Calculated properties

compound, space group, case, theory, remark, EA [eV]
monoclinic MnPdO₄(100) slab, C2/m, "2 O termination above MnPd, from the bulk band edges", r²SCAN+U+rVV10, -, 6.5
hexagonal NaNd₃GeS₇(112̄0) slab, P6₃, "Nd termination above S, from the bulk band edges", r²SCAN, 4f levels left out, 2.4
orthorhombic SrLa₃MgAlO₈(100) slab, Amm2, "a half-occupied layer of O termination above La₂MgO₂, from the bulk band edges", HSE06, -, 2.4
orthorhombic Sr₃Al₂N₄(010) slab, Pnna, "a half-occupied layer of SrAl termination above N, from the bulk band edges", r²SCAN, -, -0.6